## Ga- and Ta-codoped o-HfO2 (Pca2₁), Ga at 12.5% and Ta at 12.5% of the cation sublattice, 0 GPa, Hf24Ga4Ta4O64 quasirandom supercell, single configuration, single domain, 1-axis on the long axis, 3-axis on the polarization vector as defined from cubic fluorite
DFT-r2SCAN results
remark: not checked against measurements; the polar phase is strongly distorted; functionals disagree widely
piezoelectric constant e33: -3.88 C/m²

## Ti,C-codoped wurtzite AlN with 4.17% of the cation sites occupied by Ti and 4.17% of the anion sites by C, zero pressure, one Al46Ti2C2N46 SQS, single-domain state
DFT-r2SCAN results
remark: not checked against measurements
piezoelectric constant e33: 1.51 C/m²
piezoelectric constant e31: -0.56 C/m²
piezoelectric constant e15: -0.26 C/m²
piezoelectric constant e31,f of a clamped film: -1.00 C/m²